* La2MnZnN [P4/mmm], neutral La vacancy, 30-atom cell, from the pure elements: PBEsol defect formation energy 3.38 eV
* Li$_{2}$UN$_{2}$ [P$\bar{3}$m1], neutral Li$_{\mathrm{U}}$ center, 30-atom simulation cell, with respect to the elemental phases: BLYP (remark: doubtful: it includes the strain energy of another functional's geometry) defect formation energy -0.56 eV
* tetragonal BiOBr [P4/nmm], neutral O vacancy, 24-atom cell, from the pure elements: rev-vdW-DF2 defect formation energy 3.90 eV
* FePtCu [Imm2], neutral V$_{\mathrm{Cu}}$ center, 27-atom simulation cell, with respect to the elemental phases: r2SCAN defect formation energy 1.15 eV
* BaCuCrTe3 [P21/m], neutral Te interstitial, 24-atom cell, from the pure elements: HSE06 (remark: doubtful: it includes the strain energy of another functional's geometry) defect formation energy 0.84 eV
* Ti$_{2}$Ru$_{3}$IrAl$_{2}$ [P4/mmm], neutral Ru$_{\mathrm{Ti}}$ center, 32-atom simulation cell, with respect to the elemental phases: HSE06 (remark: doubtful: it includes the strain energy of another functional's geometry) defect formation energy 3.27 eV
* La$_{2}$VIr$_{4}$Si$_{3}$ [P$\bar{4}$m2], neutral v$_{\mathrm{Ir}}$ center (site 2 of 3), 30-atom simulation cell, with respect to the elemental phases: PBEsol defect formation energy 2.67 eV
* Hf2SnGeO8 [Pmmm], neutral Hf vacancy (site 2 of 3), 24-atom cell, from the pure elements: PBEsol defect formation energy 17.03 eV
* LaH$_{2}$Cl, neutral V$_{\mathrm{Cl}}$ center in a sheet, 72-atom simulation cell, with respect to the elemental phases: HSE06 (remark: doubtful: it includes the strain energy of another functional's geometry) defect formation energy 4.24 eV
* CsLiTlBi [R3m], neutral Bi$_{\mathrm{i}}$ center, 32-atom simulation cell, with respect to the elemental phases: r2SCAN+SOC (remark: doubtful: it includes the strain energy of another functional's geometry) defect formation energy 0.63 eV
* TaIrCoAl [R3m], neutral H$_{\mathrm{i}}$ center, 32-atom simulation cell, with respect to the elemental phases: SevenNet-l3i5 (machine-learned potential) defect formation energy -0.18 eV
* Pb$_{7}$Se$_{6}$Te [P$\bar{1}$], neutral V$_{\mathrm{Se}}$ center (site 2 of 3), 28-atom simulation cell, with respect to the elemental phases: rMS-RPBEl (remark: doubtful: it includes the strain energy of another functional's geometry) defect formation energy 2.03 eV
* Y$_{6}$SiAs$_{2}$Se$_{3}$ [C2/m], neutral Se$_{\mathrm{As}}$ center, 36-atom simulation cell, with respect to the elemental phases: PET-OMAD-S (machine-learned potential) defect formation energy -0.55 eV
* Ga2PBi [I-42d], neutral Bi vacancy, 32-atom cell, from the pure elements: PET-MAD-S 1.6+D3(BJ) (machine-learned potential) defect formation energy 2.69 eV
* Sc$_{4}$Ga$_{3}$Ge [Pmm2], neutral V$_{\mathrm{Sc}}$ center (next to 5 Ga and 2 Ge), 32-atom simulation cell, with respect to the elemental phases: r2SCAN defect formation energy 3.08 eV
* In$_{7}$GaP$_{4}$As$_{4}$ [Pmm2], neutral P$_{\mathrm{As}}$ center (next to 4 In), 32-atom simulation cell, with respect to the elemental phases: LDA (remark: doubtful: it includes the strain energy of another functional's geometry) defect formation energy 0.02 eV
* RbGaBiH [P3m1], neutral V$_{\mathrm{Bi}}$ center, 36-atom simulation cell, with respect to the elemental phases: r2SCAN (remark: doubtful) defect formation energy 2.51 eV
* Ti$_{5}$Nb$_{2}$Au [I4/mmm], neutral V$_{\mathrm{Ti}}$ center (next to 8 Ti), 32-atom simulation cell, with respect to the elemental phases: PET-OMAD-S (machine-learned potential) defect formation energy 1.29 eV
* PtAu2Cu3 [C2/m], neutral O interstitial, 36-atom cell, from the pure elements: SOGGA (remark: doubtful: it includes the strain energy of another functional's geometry) defect formation energy 0.73 eV
* In2Al2N3P [Pm], neutral Al-on-In antisite (next to 2 N and 2 P), under -2.4% of biaxial strain in the (001) plane (on the ordered crystal's own axes), 32-atom cell, from the pure elements: r2SCAN (remark: doubtful: it includes the strain energy of another functional's geometry) defect formation energy -3.34 eV
* Cd$_{5}$Zn$_{5}$S$_{8}$Se$_{2}$ [Cm], neutral V$_{\mathrm{Se}}$ center (site 2 of 2), 40-atom simulation cell, with respect to the elemental phases: PBEsol defect formation energy 2.83 eV
* Mn2GeS4 [Fd-3m], neutral Ge-on-Mn antisite, 28-atom cell, from the pure elements: PBEsol defect formation energy 1.12 eV
* Pt$_{2}$CuGa [I4/mmm], neutral Cu$_{\mathrm{Pt}}$ center, 32-atom simulation cell, with respect to the elemental phases: r2SCAN defect formation energy 0.75 eV
* Pd3Au12In [P4/mmm], neutral Au interstitial, 32-atom cell, from the pure elements: HSE06 (remark: doubtful: it includes the strain energy of another functional's geometry) defect formation energy 3.69 eV